Calculations on HgCdP4 in Pc with a fit to the RPA's screening (on r²SCAN's bands) yield an inverse screening length of 1.22 Å⁻¹.

With a fit to the RPA's screening (on r²SCAN's bands), we obtain for rhombohedral RbNbCl₆ (rubidium niobium chloride) in R3̄ an inverse screening length of 1.26 Å⁻¹.

With a fit to the RPA's screening (on r²SCAN's bands), we obtain for hexagonal RbAgTe (rubidium silver telluride) in P6₃/mmc an inverse screening length of 1.14 Å⁻¹.

Calculations on Ge2Se3Cl2 in Imm2 with a fit to the RPA's screening (on r²SCAN's bands) yield an inverse screening length of 1.18 Å⁻¹.

Calculations on rhombohedral Na₄BaAs₂ (sodium barium arsenide) in R3̄m with a fit to the RPA's screening (on r²SCAN's bands) yield an inverse screening length of 1.05 Å⁻¹.

With a fit to the RPA's screening (on r²SCAN's bands), we obtain for monoclinic Rb₂H₂TeSe in Pm an inverse screening length of 1.14 Å⁻¹.

With a fit to the RPA's screening (on r²SCAN's bands), we obtain for triclinic Ba₂B₃S₆Br in P1̄ an inverse screening length of 1.21 Å⁻¹.

With a fit to the RPA's screening (on r²SCAN's bands), we obtain for B2 TlCl an inverse screening length of 1.23 Å⁻¹.

With a fit to the RPA's screening (on r²SCAN's bands), we obtain for CaMg5P4 in P-3m1 an inverse screening length of 1.19 Å⁻¹.

Calculations on tetragonal LiAlI₄ (lithium aluminum iodide) in I4̄ with a fit to the RPA's screening (on r²SCAN's bands) yield an inverse screening length of 1.13 Å⁻¹.

With a fit to the RPA's screening (on r²SCAN's bands), we obtain for orthorhombic PbGa₂Br₄ (lead gallium bromide) in Cmmm an inverse screening length of 1.10 Å⁻¹.

Calculations on rhombohedral CdZnGe₂O₆ in R3 with a fit to the RPA's screening (on r²SCAN's bands) yield an inverse screening length of 1.48 Å⁻¹.

With a fit to the RPA's screening (on r²SCAN's bands), we obtain for ZnCN2 in I-4m2 an inverse screening length of 1.33 Å⁻¹.

Calculations on MgIn2Se2S2 in R-3m with a fit to the RPA's screening (on r²SCAN's bands) yield an inverse screening length of 1.19 Å⁻¹.

With a fit to the RPA's screening (on r²SCAN's bands), we obtain for trigonal Tl₂BaTe₂ (thallium barium telluride) in P3̄m1 an inverse screening length of 1.10 Å⁻¹.

Calculations on hexagonal CaAl₂P₂ (calcium aluminum phosphide) in P6₃/mmc with a fit to the RPA's screening (on r²SCAN's bands) yield an inverse screening length of 1.21 Å⁻¹.

With a fit to the RPA's screening (on r²SCAN's bands), we obtain for monoclinic Cs₂NbO₃F in Cm an inverse screening length of 1.35 Å⁻¹.

With a fit to the RPA's screening (on r²SCAN's bands), we obtain for Mo2CF2 in P-3m1 an inverse screening length of 1.37 Å⁻¹.

Calculations on Mg9Se8I2 in P-3m1 with a fit to the RPA's screening (on r²SCAN's bands) yield an inverse screening length of 1.21 Å⁻¹.

With a fit to the RPA's screening (on r²SCAN's bands), we obtain for cubic CdSe in F4̄3m an inverse screening length of 1.17 Å⁻¹.

Calculations on tetragonal RbSH in P4/nmm with a fit to the RPA's screening (on r²SCAN's bands) yield an inverse screening length of 1.23 Å⁻¹.

With a fit to the RPA's screening (on r²SCAN's bands), we obtain for rhombohedral CsSnCl₃ (cesium tin chloride) in R3m an inverse screening length of 1.11 Å⁻¹.

With a fit to the RPA's screening (on r²SCAN's bands), we obtain for PbCN2 in C2/m an inverse screening length of 1.24 Å⁻¹.

With a fit to the RPA's screening (on r²SCAN's bands), we obtain for YSbBr6 in R3 an inverse screening length of 1.17 Å⁻¹.

Calculations on cubic Sr₃SbI₃ in Pm3̄m with a fit to the RPA's screening (on r²SCAN's bands) yield an inverse screening length of 1.11 Å⁻¹.

With a fit to the RPA's screening (on r²SCAN's bands), we obtain for monoclinic Pb₂SnBr₆ (lead tin bromide) in C2/m an inverse screening length of 1.16 Å⁻¹.

With a fit to the RPA's screening (on r²SCAN's bands), we obtain for Ca3In2N4 in Pnnm an inverse screening length of 1.34 Å⁻¹.

With a fit to the RPA's screening (on r²SCAN's bands), we obtain for double perovskite Ba₂LuSbO₆ an inverse screening length of 1.45 Å⁻¹.

Calculations on orthorhombic Pb₂IBr₂Cl in Pmc2₁ with a fit to the RPA's screening (on r²SCAN's bands) yield an inverse screening length of 1.19 Å⁻¹.

Calculations on cubic KBrCl₂ in Pa3̄ with a fit to the RPA's screening (on r²SCAN's bands) yield an inverse screening length of 1.23 Å⁻¹.

Calculations on trigonal Rb₂TlIBr₂ in P3̄m1 with a fit to the RPA's screening (on r²SCAN's bands) yield an inverse screening length of 1.16 Å⁻¹.

With a fit to the RPA's screening (on r²SCAN's bands), we obtain for K2CdSnS4 in I-4 an inverse screening length of 1.18 Å⁻¹.